With LAK on r2SCAN geometries, we obtain for the 54 In atoms in amorphous In-Ga oxide (In:Ga = 3:1) (defect-free, quenched sample 5) (remark: such values missed their lab check, which had only other elements; a learned potential made the glass) a mean absolute C_Q(¹¹⁵In) (all sites) of 193 MHz, a site-averaged magnitude of the ¹¹⁵In NMR quadrupolar coupling C_Q (16 sites with 5 O in the first coordination shell) of 211 MHz, a site-averaged magnitude of the ¹¹⁵In NMR quadrupolar coupling C_Q (34 sites with 6 O in the first coordination shell) of 185 MHz and a site-averaged magnitude of the ¹¹⁵In NMR quadrupolar coupling C_Q (3 sites with 7 O in the first coordination shell) of 147 MHz.